Computed values

La2PtO4 [Cmce] | r²SCAN | E_f: -2.81 eV atom⁻¹